Computed values

Si substituting for Al at the (211) twin boundary in θ-CuAl2, segregant areal density 2.71 nm^-2 by LAK + Landauer transport (remark: the same calculation in r2SCAN missed its lab check on pure metals' clean boundaries; may include another fault beside the boundary; may not be converged) → specific resistance added to the clean boundary's 0.049 fΩ m², specific resistance 0.997 fΩ m², mean electron reflection probability 48.2 %, Landauer conductance per area 0.4833 ×10¹⁵ S/m²
zinc-blende GaAs in F-43m, vacancy of As, charge +2, spin 1/2, about C3v symmetry, nucleus: Ga with 3 As at 2.40 Å, 4.5 Å from the atom with the most spin by PBEsol on HSE06 geometries (remark: this charge is never the stable one; the isotropic part lacks core polarization) → isotropic ⁶⁹Ga hyperfine coupling a 14.3 MHz, axial ⁶⁹Ga hyperfine coupling b (A∥ = a + 2b) 15.6 MHz
single Sb atom on suspended single-layer 1T-ZrS₂ with one V_S in the top face, initial adsorption site, atom arriving from below by r²SCAN+rVV10 (remark: the spin state depends on the k-mesh) → Hirshfeld moment of Sb 0.01 μB, net spin moment 1 μB
CH₃C(CH₃)C(CH₃)CH₃ adsorbate on Ru(101̄5) by r²SCAN+rVV10//rev-vdW-DF2 (remark: the same calculation in rev-vdW-DF2 missed its lab check) → adsorption energy (negative if bound) -2.31 eV, formation energy (against CH4(g) and H2(g)) 2.74 eV
freestanding (101)-oriented tetragonal HfO₂ (P42/nmc) thin film with a thickness of 5 cation layers, planes indexed using lattice constants 3.6, 3.6, 5.2 Å, after adsorption of 3 H₂O on each face of the 45 Å² cell by one-shot HSE06 on r²SCAN+rVV10 orbitals and geometries (remark: not checked against measurements) → energy of the crystal that it was cut from relative to the bulk monoclinic (P21/c) phase 155.5 meV per cation
clean C54-TiSi₂(001) slab, C atom (bonded to H and 2 C, and to Ti of the surface; one of 4 alike) of intact adsorbed CoCp2, coverage = 0.64/nm2 by PBEsol ΔSCF on r²SCAN+rVV10 geometries (remark: not checked against measurements; the thin slab distorts; the surface is metastable, as it has a lower form; partly dissociated, with a bond stretched by over 18%) → core-level C 1s binding-energy shift (relative to C bonded to 4 H in gaseous CH4, after adding the adsorbate-free surface's work function) -2.56 eV
an isolated pair of neutral S and In atoms, lowest electronic state found, head-on collision, by centre-of-mass energy by scalar-relativistic LDA (remark: not checked against measurements) → distance of closest approach (at 1 eV) 1.710 Å, distance of closest approach (at 3 eV) 1.650 Å, distance of closest approach (at 10 eV) 1.510 Å, distance of closest approach (at 30 eV) 1.304 Å, distance of closest approach (at 100 eV) 1.031 Å, distance of closest approach (at 300 eV) 0.800 Å
gaseous SeMe(NCO), name: (isocyanato)(methyl)selenium by ωB97M-V//ωB97X-D3(BJ) (remark: not checked against measurements) → vertical ionization energy 8.67 eV, adiabatic ionization energy 8.49 eV, adiabatic electron affinity 1.31 eV
one In atom on free-standing monolayer h-BN with a 21.8° tilt boundary of pentagons and heptagons, with B-B bonds, at the transition state for passing through by r²SCAN+rVV10 → height above the sheet's mid-plane 0.13 Å, Bader charge of In 0.98 e, Hirshfeld moment of In 0.17 μB, net spin moment 1 μB, shortest In-N distance 1.98 Å, shortest In-B distance 2.02 Å
product complex of the gas-phase ligand exchange Pt(CH3)3Cp + AlH3 → PtH(CH3)2Cp + AlH2(CH3), multiplicity: singlet by PBE0-D3(BJ)//ωB97X-D3(BJ) (remark: not checked against measurements) → enthalpy at 298 K relative to the separated reactants -113.1 kJ/mol
atomic N overlayer on the Co-Si co-terminated (110) face of CoSi₂, 1.21 nm² of surface per periodic cell by r²SCAN+rVV10//rev-vdW-DF2 (remark: not checked against measurements; lies above a mixture of thinner and denser layers in rev-vdW-DF2; may be too high, as it was run without spin) → mean formation energy per adsorbate (2.5 per nm², against N2(g)) -0.60 eV
amorphous 3:1:2 indium-gallium-zinc oxide, Ga atom (bonded to 4 O at 1.84 to 1.88 Å), pristine structure from quench run 6 by r²SCAN with semicore states (remark: such values missed their lab check; a learned potential made the glass) → quadrupole coupling C_Q of ⁷¹Ga 22.3 MHz
gaseous Rh(C2H5)Cl2 by ωB97M-V//ωB97X-D3(BJ) (remark: a ground state's spin is unsure) → ground-state spin multiplicity 1
aqueous-phase scission of the indium–arsenic bond in InCl₂(H₂O)-AsH₂ (a molecular model for InAs) by HBr, 3 more waters included explicitly, 1 mol dm⁻³ etchant with its components already associated, metal first takes up the new ligand by ωB97M-V/SMD//B3LYP-D4 (remark: this method missed its lab check; the metal has fewer neighbors than in many solids, so may react far more easily than its film; the metal may hold too few waters; ωB97M-V's barriers on metals are below measured ones) → gas-phase electronic part of the Gibbs energy barrier at 25 °C 61.3 kJ/mol, continuum solvation part of the Gibbs energy barrier at 25 °C -0.1 kJ/mol, zero-point part of the Gibbs energy barrier at 25 °C -11.7 kJ/mol, thermal enthalpy part of the Gibbs energy barrier at 25 °C -1.4 kJ/mol, entropic (-TΔS) part of the Gibbs energy barrier at 25 °C 2.6 kJ/mol
bare W(110) versus amorphous Si3N4 with 4.3 NH2 and 4.3 NH per nm², initial uptake of MoOF4 after the inhibitor aniline (100 Pa; a full layer wherever it stays), precursor at 10 Pa by transition-state theory on optB88-vdW//r²SCAN+rVV10 (no better than guessing on published processes) (remark: r2SCAN+rVV10 missed its lab check on sticking probabilities; first steps on ideal surfaces, not a film's selectivity; one patch of a glass that a learned potential made; the slab has a lower form; this approach missed its lab check on selectivity; uptake on W(110) may be too high) → log10 of the uptake rate on W(110) over that on Si3N4 (250 °C) 0.0, log10 of the uptake rate on W(110) over that on Si3N4 (400 °C) 0.0, log10 of the uptake rate on W(110) over that on Si3N4 (550 °C) 0.0
zinc-blende gallium monophosphide in F4̄3m, F dopant on a P site (FP), 1×10²⁰ cm⁻³ defects in the +2 charge state, F displaced from the lattice site on relaxation, without phonon–carrier scattering by HSE06 (partly with r²SCAN force constants) + T-matrix and Boltzmann transport (remark: the same calculation in r2SCAN missed its lab check on dopants that give free carriers) → lattice thermal conductivity at 300 K (with only the defect's mass change) 110 W/(m K)
Ir single atom on a free-standing 1H-WSe₂ monolayer with a single O-for-Se substitution in the top Se layer, transition-state structure for through-plane migration across the sheet by r²SCAN+rVV10 (remark: the saddle is unconfirmed) → height above the sheet's mid-plane -0.69 Å, Bader charge of Ir -0.30 e, Hirshfeld moment of Ir 0.02 μB, net spin moment 1 μB, shortest Ir-Se distance 2.37 Å, shortest Ir-W distance 2.43 Å
gas-phase ligand-exchange reaction Co(CH₂CHCH₂)(CO)₃ + SiH₃N(CH₃)₂ → Co(N(CH₃)₂)(CO)₃ + SiH₃CH₂CHCH₂ by PW6B95-D3(BJ)//ωB97X-D3(BJ) (remark: not checked against measurements; part of the path wasn't followed, so the barrier may be higher) → transition-state enthalpy at 298 K (relative to the separated reactants, singlet path) 172.5 kJ/mol
low-density non-crystalline InGaZnO₄ (mass density 5.24 g/cm³), O atom (bonded to 2 Ga and 1 Zn at 1.83 to 1.96 Å), pristine structure from quench run 2 by HSE06 on r²SCAN geometries (remark: such values missed their lab check; a learned potential made the glass) → quadrupole coupling C_Q of ¹⁷O -4.60 MHz
gas-phase reaction Al(N(CH3)2)2(MeCp) → AlH(N(CH3)2)2 + cyclo[C(CH2)CHCHCHCH] by transition-state theory on ωB97M(2)//PBE0-D3(BJ) with Lindemann falloff (remark: the same calculation in ωB97M-V missed its lab check on main-group rates; a bond opens before this saddle, over an unknown barrier) → log10 of an upper bound on the rate constant in s⁻¹ (300 °C, in 100 Pa of N2) -6.3
(011̄2) facet of InF₃, reaction In* + F* + Sn(acac)2(g) → In(acac)* + SnF(acac)(g) at a top In atom (originally bonded to 6 F), simulation cell with a 1.17 nm² cross-section parallel to the surface by RPBE//r²SCAN+rVV10 (remark: not checked against measurements) → reaction energy of the ligand's uptake -0.20 eV
zinc-blende carborundum, Cr dopant on a Si site (CrSi) by HSE06 → distance from the Cr atom to its nearest neighbour, C (charge 0) 1.94 Å, displacement of the Cr atom from the lattice site (charge 0) 0.00 Å
an extra H atom in amorphous Ni50Zr50, mean over cells, most stable site half filled in equilibrium with ideal H2 gas by r2SCAN (remark: this method missed its lab check on diffusion barriers; the glass itself settled at a site, which makes this unsure; a learned potential made the glass) → log10 of the gas pressure in bar (25 °C) -22.5, log10 of the gas pressure in bar (100 °C) -16.6, log10 of the gas pressure in bar (400 °C) -6.0
H-phase Ti₂CS, structure optimized with r2SCAN by HSE06 + Boltzmann transport with a constant mean free path (remark: the same calculation in r2SCAN missed its lab check) → ordinary weak-field Hall coefficient at 295 K (negative if electron-like) (field along a) -22.9 ×10⁻¹⁰ m³/C, ordinary weak-field Hall coefficient at 295 K (negative if electron-like) (field along c) -7.42 ×10⁻¹⁰ m³/C, ordinary weak-field Hall coefficient at 295 K (negative if electron-like) (averaged over directions) -17.8 ×10⁻¹⁰ m³/C